First-principles data

crystal; case; theory; isotropic ¹¹B hyperfine coupling constant [MHz]; axial part b of the boron-11 hyperfine tensor (where A∥ = a + 2b) [MHz]; nuclear quadrupole coupling constant of ¹¹B [MHz]; Voronoi spin population of the atom [electrons]
cubic BN; carbon dopant on a nitrogen site paired with a carbon dopant on a nitrogen site, charge -1, spin 1/2, about C2v symmetry, nucleus: B with 3 N at 1.56 to 1.59 Å and 1 C at 1.61 Å, 1.61 Å from the atom with the most spin, mean of 2 alike; DD-PBE0 on HSE06 geometries; 40.9; 8.23; -0.88; 0.069